{"compound": "InGaZnO4 (R3m) with [Nb_In] = 7.7×10²⁰ cm⁻³ (6.25% of all In sites)", "system": "host with Ga and Zn not mixed within a layer, neutral dopants in periodic supercell geometry, lattice held at undoped r2SCAN values, site sym. 3m", "method": "r²SCAN", "remark": "not checked against measurements; another form is close in energy, and other methods may prefer it", "average Nb nearest-neighbor distance [angstrom]": 2.083, "minimum nearest-neighbor bond length d_min of Nb [angstrom]": 2.066, "d_max(Nb–NN) [angstrom]": 2.100, "Nb offset from the regular lattice position [angstrom]": 0.05, "total magnetization per dopant atom [Bohr magnetons]": 0.93, "mean radius R1 of the replaced atom's first coordination shell in the dopant-free host [angstrom]": 2.188}